Relaxed structures from a DFT study of these cases:
- triisobutylaluminium adsorbed on a full inhibitor layer of butanethiol (bound by BuSH → C4H9S* + ½ H2; 6.1 per nm²) on bare W(110)
- the reaction Al(iBu)3 → C12H26Al* + H* (by C-H scission; Al(iBu)3 = triisobutylaluminium) at a full inhibitor layer of butanethiol (bound by BuSH → C4H9S* + ½ H2; 6.1 per nm²) on bare W(110)
- the reaction [C4H9S]* + Al(iBu)3 → iBu* + [C4H9S]Al(iBu)2 (Al(iBu)3 = triisobutylaluminium) at a full inhibitor layer of butanethiol (bound by BuSH → C4H9S* + ½ H2; 6.1 per nm²) on bare W(110)
- the reaction Al(iBu)3 → Al(iBu)2* + iBu* (Al(iBu)3 = triisobutylaluminium) at a full inhibitor layer of butanethiol (bound by BuSH → C4H9S* + ½ H2; 6.1 per nm²) on bare W(110)
- triisobutylaluminium adsorbed on a full inhibitor layer of butanethiol (bound by BuSH → C4H9S* + ½ H2; 6.1 per nm²), less one molecule per cell, on bare W(110)
- the reaction Al(iBu)3 → C12H26Al* + H* (by C-H scission; Al(iBu)3 = triisobutylaluminium) at a full inhibitor layer of butanethiol (bound by BuSH → C4H9S* + ½ H2; 6.1 per nm²), less one molecule per cell, on bare W(110)
- the reaction [C4H9S]* + Al(iBu)3 → iBu* + [C4H9S]Al(iBu)2 (Al(iBu)3 = triisobutylaluminium) at a full inhibitor layer of butanethiol (bound by BuSH → C4H9S* + ½ H2; 6.1 per nm²), less one molecule per cell, on bare W(110)
- the reaction Al(iBu)3 → Al(iBu)2* + iBu* (Al(iBu)3 = triisobutylaluminium) at a full inhibitor layer of butanethiol (bound by BuSH → C4H9S* + ½ H2; 6.1 per nm²), less one molecule per cell, on bare W(110)

They can include metastable forms and reference structures, such as a clean host or a free molecule. Learned potentials proposed many of the starting structures, and made any amorphous part.

A slab (C32H72S8W84), relaxed in r2SCAN+rVV10 with the first 42 atoms held:
196
Lattice="12.9382 0 0 -5.9863 11.47 0 0 0 27.5" pbc="T T F"
W 3.862 0.273 6
W 11.586 0.819 6
W 6.373 1.365 6
W 1.159 1.912 6
W 8.883 2.458 6
W 3.669 3.004 6
W -1.545 3.55 6
W 6.179 4.096 6
W 0.965 4.643 6
W 8.69 5.189 6
W 3.476 5.735 6
W -1.738 6.281 6
W 5.986 6.827 6
W 0.772 7.374 6
W 8.497 7.92 6
W 3.283 8.466 6
W -1.931 9.012 6
W 5.793 9.558 6
W 0.579 10.104 6
W -4.635 10.651 6
W 3.09 11.197 6
W 0 0 8.235
W 7.724 0.546 8.235
W 2.51 1.092 8.235
W 10.235 1.639 8.235
W 5.021 2.185 8.235
W -0.193 2.731 8.235
W 7.531 3.277 8.235
W 2.317 3.823 8.235
W 10.042 4.37 8.235
W 4.828 4.916 8.235
W -0.386 5.462 8.235
W 7.338 6.008 8.235
W 2.124 6.554 8.235
W -3.09 7.101 8.235
W 4.635 7.647 8.235
W -0.579 8.193 8.235
W 7.145 8.739 8.235
W 1.931 9.285 8.235
W -3.283 9.832 8.235
W 4.441 10.378 8.235
W -0.772 10.924 8.235
W 3.28 8.455 10.449
W 3.855 0.272 10.458
W 11.591 0.818 10.482
W 6.377 1.356 10.458
W 1.168 1.926 10.482
W 8.885 2.461 10.469
W 3.681 2.999 10.461
W -1.546 3.561 10.491
W 6.169 4.1 10.46
W 0.959 4.63 10.48
W 8.69 5.185 10.457
W 3.467 5.727 10.497
W -1.746 6.293 10.457
W 5.983 6.824 10.466
W 0.771 7.361 10.498
W 8.489 7.92 10.459
W -1.925 9.006 10.463
W 5.792 9.558 10.476
W 0.578 10.1 10.467
W -4.626 10.656 10.464
W 3.095 11.201 10.486
W 7.71 0.551 12.622
W 5.022 2.171 12.642
W -0.229 2.673 12.618
W 7.508 3.269 12.647
W 10.029 4.369 12.624
W 4.825 4.931 12.65
W 2.168 6.618 12.614
W -3.1 7.097 12.641
W 7.159 8.744 12.611
W 4.42 10.357 12.617
W -0.775 10.911 12.643
W 2.503 1.071 12.656
W 7.33 5.999 12.651
W 4.634 7.639 12.687
W -0.568 8.198 12.651
W 1.931 9.277 12.687
W -3.295 9.826 12.665
W 6.94 11.454 12.683
W 10.201 1.631 12.759
W 2.344 3.796 12.766
W -0.418 5.474 12.768
S 0.597 4.025 14.398
S 11.266 0.175 14.54
S 9.057 3.131 14.537
S 4.119 3.455 14.522
S -1.534 6.881 14.52
S 6.397 7.3 14.491
S 0.811 10.632 14.489
S -3.855 11.146 14.659
H 8.17 0.691 15.83
H 5.858 4.56 15.779
H 8.866 5.194 15.771
H 8.327 7.899 15.773
H -1.325 8.882 15.844
H 5.029 9.579 15.8
H -1.7 11.137 15.787
H 6.443 1.081 15.875
H 7.117 9.184 15.889
H 3.581 10.577 15.894
C 3.314 0.095 16.04
C 7.17 0.269 15.966
C 9.381 4.256 16.002
C 4.795 4.413 15.99
H 10.457 4.445 16.025
H 4.296 5.386 15.977
C -0.961 7.865 16.014
H 0.131 7.869 15.973
C 7.267 8.103 15.954
C 4.668 10.594 15.974
H 3.419 1.182 16.059
C 0.637 4.039 16.239
H -0.261 2.108 16.387
H 1.486 2.083 16.351
H -0.249 4.604 16.531
H 1.531 4.603 16.523
C 0.63 2.619 16.769
H 5.042 2.662 17.205
H 7.829 3.32 17.155
H 6.926 6.429 17.243
H 10.813 0.766 17.344
C 4.552 3.641 17.272
C 8.885 3.597 17.272
H -2.598 7.235 17.251
C -1.502 7.261 17.294
C 6.76 7.513 17.253
H 5.673 7.646 17.318
H -3.201 9.931 17.335
H 1.746 10.122 17.267
H 0.044 10.518 17.307
C -3.251 11.027 17.337
C 1.044 10.965 17.261
C 5.16 11.191 17.279
H 6.258 11.221 17.274
H 9.425 2.653 17.421
H 3.479 3.437 17.379
H -1.18 6.217 17.375
H -4.321 11.269 17.376
C 0.657 2.551 18.296
H 8.26 0.817 18.435
H 6.132 4.548 18.411
H 8.439 5.377 18.391
H 8.514 7.96 18.414
H 7.303 9.217 18.45
H 4.988 9.388 18.438
C 7.258 0.375 18.487
H 6.561 1.22 18.453
H -1.47 2.868 18.543
C 5.054 4.382 18.507
C 9.056 4.48 18.505
H 4.598 5.377 18.544
C -1.049 8.02 18.537
C 7.433 8.129 18.476
H -1.394 9.056 18.47
H 3.574 10.414 18.499
C 4.667 10.432 18.506
H -1.5 11.382 18.539
C 3.413 0.117 18.582
H 3.318 1.208 18.577
H 0.672 1.496 18.589
H 10.089 4.835 18.559
H 0.046 8.067 18.554
H 1.591 2.985 18.67
H -0.504 4.319 18.804
C -0.529 3.238 18.958
H 5.205 2.634 19.789
H 7.671 3.376 19.765
C 4.761 3.633 19.801
C 8.696 3.755 19.795
H -2.652 7.327 19.83
C -1.561 7.391 19.827
C 6.897 7.577 19.791
C 5.165 11.046 19.807
C 1.108 11.093 19.802
H 10.857 0.628 19.88
H 3.685 3.51 19.949
H 7.047 6.496 19.855
H 5.824 7.763 19.886
H -3.09 9.934 19.893
H 1.811 10.258 19.869
H 0.102 10.678 19.899
C -3.158 11.025 19.871
H 6.257 11.004 19.866
H 9.356 2.898 19.956
H -0.546 3.06 20.035
H -1.175 6.376 19.951
H -4.216 11.286 19.966
H 7.393 8.036 20.649
H 7.272 0.277 20.659
H 5.158 4.165 20.669
H 8.786 4.412 20.664
H -1.258 7.971 20.701
H 4.764 10.525 20.68
H -2.64 11.411 20.751

A slab (AlC44H99S8W84), relaxed in r2SCAN+rVV10 with the first 42 atoms held:
236
Lattice="12.9382 0 0 -5.9863 11.47 0 0 0 32.5" pbc="T T F"
W 3.862 0.273 6
W 11.586 0.819 6
W 6.373 1.365 6
W 1.159 1.912 6
W 8.883 2.458 6
W 3.669 3.004 6
W -1.545 3.55 6
W 6.179 4.096 6
W 0.965 4.643 6
W 8.69 5.189 6
W 3.476 5.735 6
W -1.738 6.281 6
W 5.986 6.827 6
W 0.772 7.374 6
W 8.497 7.92 6
W 3.283 8.466 6
W -1.931 9.012 6
W 5.793 9.558 6
W 0.579 10.104 6
W -4.635 10.651 6
W 3.09 11.197 6
W 0 0 8.235
W 7.724 0.546 8.235
W 2.51 1.092 8.235
W 10.235 1.639 8.235
W 5.021 2.185 8.235
W -0.193 2.731 8.235
W 7.531 3.277 8.235
W 2.317 3.823 8.235
W 10.042 4.37 8.235
W 4.828 4.916 8.235
W -0.386 5.462 8.235
W 7.338 6.008 8.235
W 2.124 6.554 8.235
W -3.09 7.101 8.235
W 4.635 7.647 8.235
W -0.579 8.193 8.235
W 7.145 8.739 8.235
W 1.931 9.285 8.235
W -3.283 9.832 8.235
W 4.441 10.378 8.235
W -0.772 10.924 8.235
W 6.38 1.353 10.448
W 8.489 7.922 10.449
W 3.854 0.268 10.451
W 11.579 0.806 10.472
W 1.165 1.914 10.471
W 8.879 2.468 10.455
W 3.679 3.002 10.452
W -1.552 3.559 10.471
W 6.174 4.095 10.455
W 0.977 4.663 10.512
W 8.688 5.188 10.455
W 3.469 5.727 10.513
W -1.74 6.293 10.456
W 5.977 6.824 10.473
W 0.77 7.359 10.512
W 3.266 8.443 10.494
W -1.931 9.005 10.455
W 5.792 9.56 10.469
W 0.58 10.089 10.47
W -4.639 10.654 10.467
W 3.098 11.208 10.483
W 7.709 0.57 12.611
W 2.513 1.076 12.632
W 5.009 2.162 12.619
W -0.249 2.65 12.564
W 7.519 3.273 12.647
W 10.039 4.366 12.612
W 4.844 4.868 12.637
W 7.337 6.008 12.649
W -3.099 7.092 12.633
W -0.574 8.197 12.639
W 7.169 8.74 12.6
W 4.421 10.332 12.618
W -0.784 10.905 12.64
W 2.309 3.776 12.731
W -0.408 5.468 12.749
W 4.655 7.633 12.701
W 1.895 9.273 12.696
W -3.281 9.82 12.655
W 6.957 11.44 12.726
W 10.209 1.623 12.766
W 2.167 6.67 12.945
H 3.914 6.26 13.748
S 0.511 3.911 14.368
S 11.067 0.167 14.532
S 4.112 3.365 14.525
S -1.599 6.913 14.537
S 6.452 7.376 14.5
S 0.746 10.79 14.524
S 9.075 3.178 14.551
S -4.082 11.126 14.57
H 2.242 5.438 15.232
C 2.03 6.514 15.22
H 0.958 6.599 15.427
H 7.814 1.149 15.742
H 6.057 1.3 15.677
H 6.094 4.091 15.675
H 8.907 5.32 15.662
H -1.809 9.02 15.693
H 3.212 8.996 15.673
H 3.92 0.216 15.767
H 4.847 5.346 15.769
H 8.324 8.085 15.815
H -0.16 8.383 15.85
C 6.878 0.61 15.892
C 5.036 4.279 15.879
C 9.421 4.397 15.947
H 10.498 4.586 15.947
C -1.218 8.129 15.924
H 7.013 9.278 15.9
C 2.868 0.394 16.006
H 2.691 1.472 15.993
C 7.248 8.214 15.97
H 3.33 10.984 16.046
H 0.372 1.602 16.146
C 10.238 0.07 16.196
C 0.529 3.731 16.19
H 9.988 1.113 16.407
H -1.149 2.416 16.442
H 3.816 6.766 16.415
H 1.587 3.783 16.454
C 2.76 7.059 16.471
C 2.718 8.564 16.547
H 1.682 8.908 16.537
H 0.035 4.625 16.577
C -0.08 2.441 16.682
H 7.875 3.55 17.164
C 4.592 3.748 17.224
H 6.923 6.499 17.204
H 5.162 9.868 17.191
H 6.143 11.32 17.186
H 4.825 2.68 17.287
H 3.503 3.818 17.315
C 8.934 3.818 17.256
H -1.083 6.519 17.335
H -2.648 7.298 17.29
C -1.571 7.5 17.255
C 6.756 7.581 17.253
H 5.669 7.712 17.335
H -3.369 10.153 17.284
C 5.117 10.956 17.291
C -3.548 11.235 17.316
C 0.802 11.467 17.271
H 1.558 10.688 17.389
H -0.166 10.967 17.39
H -4.629 11.353 17.443
H 9.46 2.876 17.451
H 3.191 8.936 17.462
H 2.196 5.329 17.653
C 2.146 6.42 17.747
H 1.054 6.609 17.689
H 6.32 1.874 18.222
C 0.134 2.317 18.191
H 6.319 4.559 18.211
H 8.009 1.445 18.26
H 4.887 5.545 18.346
H 8.549 5.666 18.282
H 4.236 0.216 18.404
C 7.002 1.034 18.367
H 1.183 2.531 18.425
C 5.239 4.506 18.374
C 9.131 4.755 18.444
H 8.514 8.016 18.419
C -1.164 8.357 18.45
H -0.085 8.554 18.403
H -1.646 9.337 18.377
C 3.16 0.379 18.514
H -0.041 1.287 18.502
H 3.026 1.465 18.498
H 10.176 5.074 18.483
C 7.429 8.156 18.495
H 7.272 9.239 18.521
H 10.468 0.964 18.71
C 4.57 11.343 18.666
H 11.123 3.026 18.753
H -0.586 4.287 18.758
H 3.548 10.959 18.765
C -0.773 3.235 18.989
C 4.952 3.89 19.733
Al 2.351 6.676 19.7
H 6.455 11.183 19.732
C 6.847 0.453 19.76
H 5.372 2.885 19.815
H 7.687 3.828 19.782
C 8.741 4.115 19.771
H 7.144 6.456 19.819
C 6.915 7.523 19.782
C -1.523 7.705 19.779
C 5.418 10.856 19.832
C -3.302 11.294 19.849
H 5.839 0.062 19.927
H 3.879 3.806 19.904
H -1.03 6.733 19.886
H -2.6 7.526 19.852
H 5.827 7.623 19.857
H 5.424 9.768 19.892
H -3.22 10.204 19.881
H 1.557 11.097 19.897
H 1.637 0.079 20.026
H 9.322 3.208 19.959
H 1.887 4.223 20.026
H 3.278 9.04 19.952
H -0.635 3.106 20.063
H 7.055 1.192 20.537
H 5.371 4.493 20.541
H 0.534 5.182 20.463
H 8.911 4.796 20.608
C 1.617 5.092 20.645
H -1.229 8.326 20.628
H 3.266 0.229 20.681
H 7.351 7.992 20.666
C 2.891 8.309 20.672
H 5.043 11.234 20.784
H 1.069 9.417 20.956
H 3.763 8.039 21.292
C 1.873 9.021 21.588
H 2.98 10.899 21.619
H 1.708 2.575 21.817
C 1.792 4.721 22.129
H 0.627 7.317 22.113
H 0.14 3.3 22.19
H 3.833 3.978 22.191
C 2.521 10.197 22.317
C 1.207 3.338 22.422
H 3.712 5.731 22.367
C 3.235 4.781 22.624
C 1.223 8.089 22.602
H 1.221 5.441 22.722
H 1.792 10.747 22.918
H 3.307 9.834 22.986
H 1.982 7.591 23.213
H 0.564 8.643 23.274
H 1.33 3.065 23.474
H 3.276 4.669 23.71

A slab (AlC44H99S8W84), relaxed in r2SCAN+rVV10 with the first 42 atoms held:
236
Lattice="12.9382 0 0 -5.9863 11.47 0 0 0 32.5" pbc="T T F"
W 3.862 0.273 6
W 11.586 0.819 6
W 6.373 1.365 6
W 1.159 1.912 6
W 8.883 2.458 6
W 3.669 3.004 6
W -1.545 3.55 6
W 6.179 4.096 6
W 0.965 4.643 6
W 8.69 5.189 6
W 3.476 5.735 6
W -1.738 6.281 6
W 5.986 6.827 6
W 0.772 7.374 6
W 8.497 7.92 6
W 3.283 8.466 6
W -1.931 9.012 6
W 5.793 9.558 6
W 0.579 10.104 6
W -4.635 10.651 6
W 3.09 11.197 6
W 0 0 8.235
W 7.724 0.546 8.235
W 2.51 1.092 8.235
W 10.235 1.639 8.235
W 5.021 2.185 8.235
W -0.193 2.731 8.235
W 7.531 3.277 8.235
W 2.317 3.823 8.235
W 10.042 4.37 8.235
W 4.828 4.916 8.235
W -0.386 5.462 8.235
W 7.338 6.008 8.235
W 2.124 6.554 8.235
W -3.09 7.101 8.235
W 4.635 7.647 8.235
W -0.579 8.193 8.235
W 7.145 8.739 8.235
W 1.931 9.285 8.235
W -3.283 9.832 8.235
W 4.441 10.378 8.235
W -0.772 10.924 8.235
W -1.745 6.292 10.449
W 8.487 7.923 10.447
W 3.855 0.271 10.452
W 11.587 0.81 10.474
W 6.379 1.353 10.454
W 1.168 1.925 10.473
W 8.881 2.464 10.458
W 3.681 3 10.454
W -1.553 3.557 10.479
W 6.174 4.094 10.456
W 0.976 4.661 10.51
W 8.687 5.184 10.453
W 3.476 5.721 10.501
W 5.977 6.823 10.472
W 0.772 7.359 10.506
W 3.27 8.439 10.493
W -1.931 9.007 10.456
W 5.79 9.558 10.462
W 0.582 10.092 10.47
W -4.636 10.659 10.464
W 3.099 11.206 10.484
W 7.708 0.555 12.624
W 2.51 1.083 12.65
W 5.008 2.171 12.635
W -0.234 2.672 12.584
W 7.514 3.268 12.641
W 10.035 4.365 12.618
W 4.847 4.884 12.646
W 7.341 6.006 12.644
W -3.104 7.093 12.623
W -0.587 8.207 12.627
W 7.166 8.748 12.594
W 4.425 10.333 12.618
W -0.781 10.911 12.644
W 2.334 3.798 12.734
W -0.431 5.472 12.726
W 4.655 7.634 12.693
W 1.911 9.283 12.689
W -3.291 9.834 12.66
W 6.952 11.456 12.678
W 10.212 1.622 12.769
W 2.14 6.653 12.899
H 3.868 6.286 13.764
S 0.567 3.984 14.362
S 11.131 0.165 14.523
S 9.07 3.109 14.531
S -1.619 6.961 14.531
S 6.529 7.366 14.511
S 0.757 10.752 14.538
S 4.174 3.4 14.57
S -3.941 11.155 14.622
C 1.775 7.065 15.121
H 0.881 6.444 15.244
H 1.386 8.087 15.221
H 8.508 8.113 15.641
H 6.212 3.944 15.723
H 8.986 5.203 15.728
H 4.179 8.282 15.67
H 7.815 1.063 15.823
H 6.052 1.183 15.81
H 5.128 5.342 15.757
H -2.116 8.913 15.83
H -1.829 11.314 15.805
C 5.182 4.263 15.909
H 10.569 4.425 15.934
C 7.453 8.183 15.923
H 7.167 9.237 15.914
C 3.156 0.215 16.036
C 6.892 0.498 15.961
H 3.181 1.308 16.03
C 9.489 4.26 15.96
C -1.411 8.099 16.012
H -0.395 8.493 15.986
H 3.446 10.723 15.954
H 0.906 1.72 16.084
C 0.569 3.825 16.185
H 3.291 5.952 16.199
C 4.276 11.397 16.157
H -0.766 2.16 16.333
H 9.867 0.923 16.37
C 2.681 6.847 16.352
H 1.568 4.137 16.495
H -0.161 4.554 16.542
C 0.259 2.414 16.626
C 3.579 8.053 16.552
H 2.941 8.919 16.756
H 5.462 9.884 17.126
H 7.956 3.393 17.181
H 7.454 6.45 17.176
C 7.139 7.498 17.234
H 12.08 0.043 17.283
C 9.023 3.633 17.258
C 4.676 3.845 17.273
H 3.592 4.009 17.34
H -1.048 6.441 17.316
H -2.72 6.96 17.273
C -1.689 7.33 17.285
H -3.319 10.045 17.324
C 5.171 10.926 17.284
C -3.394 11.136 17.331
C 0.859 11.275 17.308
H 9.536 2.674 17.397
H 4.824 2.767 17.398
H 6.057 7.475 17.379
H 4.236 7.928 17.415
H 1.677 10.55 17.389
H -0.068 10.696 17.395
H -4.468 11.345 17.371
H 1.065 5.924 17.499
C 1.849 6.671 17.652
H 1.289 7.618 17.774
C 0.44 2.269 18.136
H 6.448 4.615 18.225
H 7.872 1.388 18.323
H 6.135 1.547 18.334
H -4.068 8.162 18.329
C 6.946 0.821 18.442
H 0.493 1.21 18.394
H 1.409 2.694 18.421
C 5.368 4.605 18.399
H 8.713 5.443 18.367
H 5.063 5.66 18.355
C 7.784 8.185 18.434
H 7.508 9.245 18.423
H 3.226 1.329 18.534
C 9.271 4.51 18.479
H 10.322 4.799 18.509
C -1.438 8.159 18.541
H -0.401 8.509 18.532
H -2.051 9.063 18.512
H -1.65 11.452 18.544
C 3.274 0.235 18.571
H 11.302 2.475 18.648
C 4.471 11.072 18.638
H 9.995 0.595 18.693
H -0.732 3.986 18.746
H 3.645 10.354 18.694
C -0.678 2.912 18.932
Al 2.489 6.393 19.51
H 4.112 8.324 19.647
H 12.2 0.149 19.802
C 6.908 0.208 19.832
H 7.826 3.563 19.797
C 8.885 3.831 19.787
C 5.075 4.025 19.773
H 7.671 6.517 19.831
C -1.719 7.39 19.824
C 7.377 7.568 19.765
H 5.847 9.894 19.843
C 5.401 10.889 19.829
H 9.456 2.911 19.939
H 5.449 3.001 19.856
H -1.085 6.502 19.896
H -2.757 7.052 19.863
H 6.295 7.61 19.896
C -3.32 11.214 19.88
H 1.614 0.028 19.959
H -0.546 2.776 20.006
H 4.002 3.984 19.967
H -3.273 10.125 19.96
H 1.777 11.02 19.989
H 0.016 11.084 19.984
H 1.805 3.992 20.073
H 1.103 8.764 20.14
H 0.504 5.108 20.223
C 3.647 7.706 20.423
C 1.555 4.967 20.516
H 6.937 0.977 20.607
H 9.073 4.482 20.643
H 5.534 4.615 20.569
H 7.835 8.095 20.606
H 3.189 0.164 20.742
H -1.533 8.004 20.708
H 4.87 11.027 20.773
H 4.48 7.228 20.951
C 1.359 8.549 21.182
H 3.174 9.658 21.231
H 0.974 7.555 21.434
C 2.869 8.62 21.41
H 0.811 9.269 21.797
C 1.605 4.827 22.045
H 0.794 2.82 22.131
H 3.28 3.461 22.167
H -0.436 4.085 22.23
H 3.751 5.161 22.233
C 0.575 3.811 22.542
H 1.344 5.794 22.495
C 2.992 4.444 22.551
C 3.201 8.297 22.863
H 2.953 7.259 23.097
H 4.267 8.435 23.058
H 0.584 3.729 23.632
H 3.012 4.392 23.642
H 2.643 8.937 23.551

A slab (C32H72S8W84), relaxed in r2SCAN+rVV10 with the first 42 atoms held:
196
Lattice="12.9382 0 0 -5.9863 11.47 0 0 0 27.5" pbc="T T F"
W 3.862 0.273 6
W 11.586 0.819 6
W 6.373 1.365 6
W 1.159 1.912 6
W 8.883 2.458 6
W 3.669 3.004 6
W -1.545 3.55 6
W 6.179 4.096 6
W 0.965 4.643 6
W 8.69 5.189 6
W 3.476 5.735 6
W -1.738 6.281 6
W 5.986 6.827 6
W 0.772 7.374 6
W 8.497 7.92 6
W 3.283 8.466 6
W -1.931 9.012 6
W 5.793 9.558 6
W 0.579 10.104 6
W -4.635 10.651 6
W 3.09 11.197 6
W 0 0 8.235
W 7.724 0.546 8.235
W 2.51 1.092 8.235
W 10.235 1.639 8.235
W 5.021 2.185 8.235
W -0.193 2.731 8.235
W 7.531 3.277 8.235
W 2.317 3.823 8.235
W 10.042 4.37 8.235
W 4.828 4.916 8.235
W -0.386 5.462 8.235
W 7.338 6.008 8.235
W 2.124 6.554 8.235
W -3.09 7.101 8.235
W 4.635 7.647 8.235
W -0.579 8.193 8.235
W 7.145 8.739 8.235
W 1.931 9.285 8.235
W -3.283 9.832 8.235
W 4.441 10.378 8.235
W -0.772 10.924 8.235
W 3.28 8.456 10.449
W 3.856 0.272 10.458
W 11.591 0.819 10.48
W 6.377 1.356 10.458
W 1.168 1.926 10.482
W 8.885 2.461 10.469
W 3.68 2.998 10.462
W -1.546 3.561 10.49
W 6.169 4.101 10.459
W 0.959 4.63 10.481
W 8.69 5.185 10.457
W 3.467 5.727 10.497
W -1.745 6.293 10.457
W 5.983 6.825 10.466
W 0.772 7.361 10.498
W 8.49 7.92 10.46
W -1.924 9.007 10.463
W 5.793 9.559 10.475
W 0.578 10.1 10.467
W -4.626 10.656 10.464
W 3.095 11.202 10.486
W 7.71 0.551 12.621
W 5.022 2.171 12.643
W -0.231 2.672 12.618
W 7.509 3.27 12.646
W 10.03 4.37 12.625
W 4.826 4.932 12.649
W 2.169 6.619 12.614
W -3.1 7.096 12.641
W 7.159 8.745 12.611
W 4.421 10.359 12.615
W -0.774 10.912 12.644
W 2.503 1.072 12.658
W 7.33 5.999 12.651
W 4.635 7.64 12.687
W -0.568 8.199 12.652
W 1.932 9.276 12.687
W -3.294 9.827 12.664
W 6.94 11.455 12.682
W 10.205 1.631 12.757
W 2.343 3.795 12.767
W -0.417 5.473 12.769
S 0.594 4.021 14.4
S 11.269 0.171 14.545
S 9.053 3.131 14.537
S 4.121 3.46 14.523
S -1.528 6.883 14.521
S 6.405 7.301 14.494
S 0.814 10.629 14.489
S -3.848 11.146 14.662
H 8.193 0.674 15.823
H 5.864 4.567 15.774
H 8.856 5.201 15.756
H 8.35 7.889 15.758
H -1.322 8.885 15.847
H 5.052 9.56 15.782
H -1.684 11.149 15.778
H 6.472 1.09 15.867
C 7.293 8.099 15.948
H 7.149 9.181 15.883
H 3.585 10.529 15.871
C 3.328 0.098 16.037
C 7.188 0.267 15.961
C 9.376 4.267 15.992
C 4.8 4.427 15.985
H 10.451 4.462 16.009
H 4.305 5.402 15.964
C -0.95 7.87 16.013
H 0.142 7.882 15.962
C 4.671 10.566 15.963
H 3.424 1.187 16.057
C 0.618 4.021 16.242
H 1.489 2.075 16.338
H -0.258 2.08 16.38
H -0.279 4.571 16.53
H 1.502 4.598 16.535
C 0.629 2.599 16.763
H 5.047 2.688 17.218
H 7.828 3.352 17.168
H 6.962 6.431 17.248
C 8.89 3.613 17.269
C 4.554 3.667 17.272
H -2.572 7.232 17.265
C -1.476 7.262 17.296
C 6.795 7.514 17.252
H 5.709 7.647 17.326
H -3.151 9.932 17.342
H 1.734 10.114 17.267
H 0.042 10.547 17.315
C -3.224 11.027 17.338
C 1.05 10.973 17.26
C 5.135 11.156 17.28
H 6.231 11.2 17.291
H 10.774 0.725 17.352
H 9.419 2.662 17.408
H 3.481 3.46 17.377
H -1.149 6.219 17.372
H -4.299 11.246 17.376
C 0.663 2.517 18.289
H 8.306 0.796 18.421
H 6.619 1.245 18.446
H 6.126 4.595 18.407
H 8.506 5.409 18.389
H 8.554 7.978 18.397
H 7.335 9.226 18.44
H 4.991 9.342 18.426
C 7.294 0.381 18.482
C 5.049 4.42 18.503
C 9.093 4.492 18.5
H 10.138 4.813 18.546
H 4.586 5.413 18.533
C -1.012 8.017 18.538
H 0.083 8.058 18.547
C 7.472 8.139 18.469
H -1.352 9.056 18.474
H 3.549 10.321 18.459
C 4.639 10.374 18.491
H -1.48 11.43 18.539
C 3.427 0.138 18.58
H 3.306 1.226 18.568
H 0.696 1.461 18.573
H 11.472 2.801 18.551
H 1.592 2.963 18.663
H -0.519 4.264 18.822
C -0.528 3.181 18.965
H 5.22 2.683 19.795
H 7.679 3.445 19.775
C 4.761 3.676 19.801
C 8.719 3.781 19.794
H -2.611 7.341 19.844
C -1.518 7.388 19.83
C 6.955 7.587 19.791
C 5.088 10.994 19.806
C 1.131 11.113 19.802
H 10.705 0.549 19.901
H 9.345 2.897 19.946
H 3.687 3.537 19.944
H -1.147 6.367 19.942
H 7.13 6.51 19.866
H 5.878 7.749 19.891
H -3.021 9.952 19.908
H 1.812 10.26 19.871
H 0.115 10.726 19.907
C -3.129 11.04 19.872
H 6.179 11.032 19.87
H -0.536 2.992 20.04
H -4.197 11.262 19.957
H 7.444 8.066 20.642
H 7.317 0.297 20.654
H 5.147 4.218 20.667
H 8.847 4.432 20.661
H -1.197 7.958 20.704
H 4.724 10.429 20.665
H -2.632 11.456 20.751
